DFT results

With r2SCAN meta-GGA, we obtain for Y5Ir2In (I4/mcm, tetragonal) a bare plasma frequency ω_pl of 2.31 eV, a root-mean-square Fermi velocity of 2.43 ×10⁵ m/s, a ρλ of 24.7 ×10⁻¹⁶ Ω m² and a transport spin polarization of -7 %.
Calculations on Mg4Ag2ZnGa2 (P-1, triclinic) with r2SCAN meta-GGA yield a bare plasma frequency ω_pl of 5.39 eV, a root-mean-square Fermi velocity of 9.16 ×10⁵ m/s, a ρλ of 16.6 ×10⁻¹⁶ Ω m², a smallest principal plasma frequency of 4.83 eV, a maximum Drude plasma frequency of 6.29 eV and an electrical resistivity times electron mean free path (ρ·λ) for transport along the best axis of 13.0 ×10⁻¹⁶ Ω m².
With r2SCAN meta-GGA, we obtain for Hf3ZrCo2 (Pmc21, orthorhombic) a bare plasma frequency ω_pl of 2.95 eV, a root-mean-square Fermi velocity of 2.78 ×10⁵ m/s, a ρλ of 17.7 ×10⁻¹⁶ Ω m², a smallest principal plasma frequency of 2.23 eV, a maximum Drude plasma frequency of 3.40 eV and an electrical resistivity times electron mean free path (ρ·λ) for transport along the best axis of 14.3 ×10⁻¹⁶ Ω m².
Calculations on V2FeNi (P4/mmm) with r2SCAN meta-GGA yield a bare plasma frequency ω_pl of 5.04 eV, a root-mean-square Fermi velocity of 3.45 ×10⁵ m/s, a ρλ of 7.21 ×10⁻¹⁶ Ω m², a smallest principal plasma frequency of 4.90 eV, a maximum Drude plasma frequency of 5.31 eV and an electrical resistivity times electron mean free path (ρ·λ) for transport along the best axis of 6.29 ×10⁻¹⁶ Ω m².
With r2SCAN meta-GGA, we obtain for YCo2AsN (Cmcm) a bare plasma frequency ω_pl of 2.65 eV, a root-mean-square Fermi velocity of 2.65 ×10⁵ m/s, a ρλ of 20.6 ×10⁻¹⁶ Ω m², a smallest principal plasma frequency of 2.36 eV, a maximum Drude plasma frequency of 2.94 eV and an electrical resistivity times electron mean free path (ρ·λ) for transport along the best axis of 17.9 ×10⁻¹⁶ Ω m².
Calculations on Hf3Si (Pm-3m, cubic) with r2SCAN meta-GGA yield a bare plasma frequency ω_pl of 4.33 eV, a root-mean-square Fermi velocity of 4.91 ×10⁵ m/s and a ρλ of 13.1 ×10⁻¹⁶ Ω m².
With r2SCAN meta-GGA, we obtain for Ag2AlSnS4 (I-4, tetragonal) a bare plasma frequency ω_pl of 0.76 eV, a root-mean-square Fermi velocity of 1.94 ×10⁵ m/s, a ρλ of 202 ×10⁻¹⁶ Ω m², a smallest principal plasma frequency of 0.70 eV, a maximum Drude plasma frequency of 0.78 eV and an electrical resistivity times electron mean free path (ρ·λ) for transport along the best axis of 190 ×10⁻¹⁶ Ω m².
Calculations on ScVPt6 (P4/mmm, tetragonal) with r2SCAN meta-GGA yield a bare plasma frequency ω_pl of 3.65 eV, a root-mean-square Fermi velocity of 3.73 ×10⁵ m/s, a ρλ of 15.3 ×10⁻¹⁶ Ω m², a smallest principal plasma frequency of 2.56 eV, a maximum Drude plasma frequency of 4.09 eV and an electrical resistivity times electron mean free path (ρ·λ) for transport along the best axis of 12.5 ×10⁻¹⁶ Ω m².